Formula  Space group  Case  Theory  Volume [Å³/atom]
KNaCd2Bi2  P4mm  -  r2SCAN  31.9
As3In4P  Pm-3m  -  PBEsol  22.0
Nb3CuAu2Zn6 intermetallic  Cmmm  -2.4% uniaxial strain along [010]  CHGNet 0.3.0 (machine-learned potential)  15.7
chromium sulfide Cr3S2  I4/mmm  -  r2SCAN+D3(BJ)  13.5
KBiSTe  R3m  -  PBEsol  31.0
Ti3In intermetallic  Pm-3n  -  r2SCAN  18.0
Ta2W3 intermetallic  R-3m  -  r2SCAN+SOC  16.6
AlGa2InSe3Te  Cm  -  rVV10  28.6
SrAgCuZn intermetallic  R3m  -  HSEsol  22.4
potassium sodium vanadium oxide KNa2VO4  I-42m  at 2.5 GPa  r2SCAN  14.2
CsRbK2Au2P2  Pm  -  PET-OMat-S (machine-learned potential)  32.3
Mo8Si3Ge  P422  -  r2SCAN-L  14.8